Computed values

Calculations on the (11-20) surface of V2PdAgS4 (P-3m1) (7.8 Å film) with r²SCAN+rVV10 yield a density of states within about 0.2 eV of the Fermi level of 0.395 states/eV per atom, a spin polarisation near the Fermi level of -24.38 % and a largest spin moment on one atom of 1.949 μB.